Calculated properties

We ran HSE06 on Mg2Cu [P4/mmm] and found that its calculated band-gap energy is 0.00 eV. Experiment gives Mg2Cu (Fddd) a band gap of 0 eV (metallic, no gap).
When V3WSi2C6 [P3m1] (P3m1 order with 17% unlike pairs) is calculated with PBEsol (remark: doubtful: the average over energy may be far from the value at the Fermi level itself, and can even change the other way), the electronic density of states near the Fermi level (within about 0.4 eV) is 0.535 states/eV per atom.
When trigonal IrNa2F6 [No. 162] (biaxially strained by +0.5% in the (0001) plane) is calculated with r2SCAN, the largest local magnetic moment (spin contribution) is 0.605 μ_B.
We ran PBEsol on tetragonal Al5Pt2Nb [No. 139] and found that its lowest zone-centre optic mode frequency (negative when imaginary) is 79.69 1/cm.
We ran r2SCAN on tetragonal Nb8Si [No. 139] and found that its average volume per atom is 17.5 Å3/atom.
When orthorhombic Pb2CaTe3 [No. 71] (-1% axial strain in the [010] direction) is calculated with BLYP, the directionally averaged hole effective mass (harmonic mean) is 0.178 m₀.
We ran r2SCAN on triclinic Al5Ni3IrRu [No. 2] (P-1-ordered, unlike-pair fraction 33%) and found that its electronic density of states near the Fermi level (within about 0.4 eV) is 0.508 states/eV per atom and its energy relative to the Cm ordering is 1.067 meV atom⁻¹.
We ran r2SCAN on monoclinic Mo4ZrHfO16 [No. 5] (at 5 gigapascals) (remark: doubtful) and found that its conduction-band effective mass is 1.99 m₀.
We ran HSE06 on tetragonal Al5Zn3Sr2 [No. 115] (biaxially strained by +3% in the (110) plane) and found that its electronic density of states near the Fermi level (within about 0.2 eV) is 0.314 states/eV per atom.
We ran PBEsol on rhombohedral Bi2NiCu2Ag3 [No. 160] and found that its calculated band-gap energy is 0.00 eV.
When rhombohedral LaHAt2 [No. 160] is calculated with HSE06+D3, the crystal density is 7.276 g/cm3, the mean NN distance is 2.897 Å, the cell parameter a is 4.253 Å, the c is 24.48 Å and the mean H-site bond distance (CN = 3) is 2.455 Å.
We ran MACE-MPA-0 (machine-learned potential) on tetragonal WHf3O8 [No. 115] and found that its average volume per atom is 11.1 Å3/atom.